Computed values

r2SCAN predicts that Li on Ga's site next to S on O's site in β-Ga2O3 in C2/m (charge +2, at a 6-fold site of Ga and a 4-fold site of O, C1 but nearly Cs symmetry, local vibrational mode: the highest of 2) has a mode kinetic energy fraction on O at 1.59 Å from the defect S atom (higher value of 2 such neighbors) of 0.36, a KE(O)/KE(mode) for O at 1.59 Å from defect S (lower ratio of 2 such atoms) of 0.30 and a proportion of the vibrational mode's kinetic energy localised on the sulfur of the defect of 0.24.